First-principles data

According to vdW-DF3-opt2, trigonal Sr2RaI2Br4 (P-3m1) has a net magnetic moment of 0.0 μB/atom.
At the PBE level, rhombohedral UB8 (R-3m) shows a net magnetic moment of 0.0 μB/atom.
According to r2SCAN, TiMnCuBe3 (P63mc) has a net magnetic moment of 0.3 μB/atom.
At the r2SCAN level, cubic InAgPdZr (F-43m) shows a net magnetic moment of 0.0 μB/atom.
According to r2SCAN+U, monoclinic W2FeLiO8 (C2/c) has a net magnetic moment of 0.0 μB/atom.
At the r2SCAN+rVV10 level, trigonal AlYCl6 (P312) shows a net magnetic moment of 0.0 μB/atom.
At the r2SCAN+U level, monoclinic NiBaF4 (C2/c) shows a net magnetic moment of 0.0 μB/atom.
According to r2SCAN, cubic RbClO4Ne (F-43m) has a net magnetic moment of 0.0 μB/atom.
According to r2SCAN, trigonal CrCuSe2 (P3m1) has a net magnetic moment of 0.0 μB/atom.
At the r2SCAN level, tetragonal WO3 (I4/mcm) shows a net magnetic moment of 0.0 μB/atom.
At the r2SCAN level, hexagonal Os3TiSiB (P-62m) shows a net magnetic moment of 0.0 μB/atom.
At the PBE level, KGdRu4Ge4 (P4/mmm) shows a net magnetic moment of 0.0 μB/atom.
According to r2SCAN+rVV10, rhombohedral Cr3Si11O16Se9 (R-3m) has a net magnetic moment of 0.0 μB/atom.
According to r2SCAN, MgCoSi (Pnma) has a net magnetic moment of 0.0 μB/atom.
According to r2SCAN, hexagonal BeZrB (P6_3/mmc) has a net magnetic moment of 0.0 μB/atom.
At the r2SCAN level, rhombohedral WCdSr2O6 (R-3) shows a net magnetic moment of 0.0 μB/atom.
At the r2SCAN+rVV10 level, monoclinic ordered In0.5Ga0.5Se (Pm) shows a net magnetic moment of 0.0 μB/atom.
At the r2SCAN+rVV10 level, trigonal NdSb4Te4 (P-3m1) (remark: 4f moments left out) shows a net magnetic moment of 0.0 μB/atom.
According to r2SCAN, cubic MnMg (Pm-3m) has a net magnetic moment of 0.0 μB/atom.
According to PBE, tetragonal Ni7Co (P4/mmm) has a net magnetic moment of 0.8 μB/atom.
At the r2SCAN level, orthorhombic FeTlO3 (Pnma) shows a net magnetic moment of 0.0 μB/atom.
According to r2SCANh, CaLu2HfO6 (P21) has a net magnetic moment of 0.0 μB/atom.
According to r2SCAN, Nb(BF4)F4 (Fmm2) has a net magnetic moment of 0.0 μB/atom.
At the r2SCAN level, D022 Ni3Ta (I4/mmm) shows a net magnetic moment of 0.0 μB/atom.
According to PBE, hexagonal GaZnLa (P6_3mc) has a net magnetic moment of 0.0 μB/atom.
At the r2SCAN level, CaGa2N2 (R-3m) shows a net magnetic moment of 0.0 μB/atom.
At the r2SCAN level, monoclinic Fe5Co4Ge3O16 (Cm) shows a net magnetic moment of 0.0 μB/atom.
At the r2SCAN level, tetragonal ZnNaSi3 (I4mm) shows a net magnetic moment of 0.0 μB/atom.
According to r2SCAN, orthorhombic ZrHf2 (Immm) has a net magnetic moment of 0.0 μB/atom.
According to r2SCAN, rhombohedral Mn2BiLaO6 (R32) has a net magnetic moment of 0.8 μB/atom.
According to HSEsol, CsAuI3 (C2/m) has a net magnetic moment of 0.0 μB/atom.
At the r2SCAN level, orthorhombic SnNi3 (Pmmn) shows a net magnetic moment of 0.0 μB/atom.